Computed values

m-ZrO₂, Cl–Ta complex (ClO–TaZr), charge +1, spin 1/2, on the O site with 3 Zr at a mean 2.09 Å, about C1 symmetry, nucleus: Zr with 7 O at 2.05 to 2.26 Å, 3.49 Å from the atom with the most spin; DD-PBE0 on HSE06 geometries (remark: not checked against measurements); quadrupole coupling eQVzz/h of ⁹¹Zr: -22.0 MHz
ordered Hf₀.₅Zr₀.₅O₂ [Pc, monoclinic], N–N complex (NO–NO), polar orthorhombic phase, Hf and Zr in alternate (001) planes, charge +1, spin 1/2, on the O site with 1 Hf and 2 Zr at a mean 2.11 Å and the O site with 1 Hf and 2 Zr at a mean 2.11 Å, about C1 symmetry, nucleus: Zr with 6 O at 2.11 to 2.34 Å and 1 N at 2.19 Å, 3.03 Å from the atom with the most spin; DD-PBE0 on HSE06 geometries; quadrupole coupling eQVzz/h of ⁹¹Zr: 22.8 MHz; net spin on the atom (in its Voronoi cell): 0.039 electrons
bixbyite In₂O₃ [Ia3̄, cubic], Mg–Zr complex (MgIn–ZrIn), charge +1, spin 1/2, on the In site with 6 O at a mean 2.18 Å and the In site with 6 O at a mean 2.19 Å, about C1 symmetry, nucleus: Zr with 6 O at 2.05 to 2.20 Å, part of the defect, 4.98 Å from the atom with the most spin; r2SCAN on HSE06 geometries; quadrupole coupling eQVzz/h of ⁹¹Zr: 33.6 MHz; net spin on the atom (in its Voronoi cell): 0.000 electrons
ZrSiO₄ [I4₁/amd, tetragonal], P at the Si position (PSi), charge 0, spin 1/2, about Cs symmetry, nucleus: Zr with 8 O at 2.19 to 2.33 Å, with the most spin; DD-PBE0 on HSE06 geometries (remark: not checked against measurements; this charge is never the stable one); quadrupole coupling eQVzz/h of ⁹¹Zr: -55.7 MHz
monoclinic HfO₂, La–Zr complex (LaHf–ZrHf), charge 0, spin 1/2, about C1 symmetry, nucleus: Zr with 7 O at 1.97 to 2.27 Å, part of the defect, 3.89 Å from the atom with the most spin; PBEsol on HSE06 geometries; quadrupole coupling eQVzz/h of ⁹¹Zr: 30.4 MHz; net spin on the atom (in its Voronoi cell): 0.000 electrons
diamond (C), substitutional Zr (ZrC), charge -1, spin 1/2, about D2d symmetry, nucleus: Zr with 12 C at 1.93 to 2.60 Å, part of the defect and with the most spin; HSE06 (remark: not checked against measurements); quadrupole coupling eQVzz/h of ⁹¹Zr: -21.3 MHz; field-gradient asymmetry η: 0.00